crystal	symmetry	system	functional	remark	q_Bader(H) [e]	V_Bader(H) [Å³]
Ni₃Al (trinickel aluminide)	Pm3̄m	hydrogen interstitial (Hᵢ), energetically preferred site, H with 6 neighboring Ni	r2SCAN	run without spin, though r2SCAN would give the crystal moments	-0.21	2.6